When CuInP<sub>2</sub>Se<sub>6</sub> (monolayer, CuInP<sub>2</sub>S<sub>6</sub>-type) (at +4% biaxial strain, in a form with the mobile ion in the middle plane, moved towards the other metal, on the polar form's lattice) is calculated with DFT (PBEsol) (remark: not checked against measurements), the ΔE relative to the polar state is 69.92 meV per 10-atom cell.
We ran DFT (PBEsol) on AgSbP<sub>2</sub>Se<sub>6</sub> (monolayer, CuInP<sub>2</sub>S<sub>6</sub>-type) (undistorted form, cell fixed to the polar phase) (remark: not checked against measurements) and found that its ΔE relative to the polar state is 37.55 meV per 10-atom cell.
When CuAlP<sub>2</sub>S<sub>6</sub> (monolayer, CuInP<sub>2</sub>S<sub>6</sub>-type) (antipolar configuration, cell rows with alternating polarization, in-plane lattice fixed to the polar form) is calculated with DFT (PBEsol) (remark: not checked against measurements), the ΔE relative to the polar state is -85.1 meV per 10-atom cell.